r2SCAN+rVV10 predicts that a surface W atom (bonded to 10 W, and to C of the adsorbate; level with the adsorbate-free surface's top heavy atom; one of 3 alike) beside reacted tricarbonyl(2,3-dimethylbutadiene)ruthenium (split into C8H10O2Ru (on W) and CO (on W)) on bare W(110) (coverage 0.88 per nm²) (remark: other products may be lower) has a minimum bond distance r_min(W–W) of 2.65 Å, a d_max(W–W) of 3.17 Å and a W–C bond length to the adsorbate of 2.49 Å.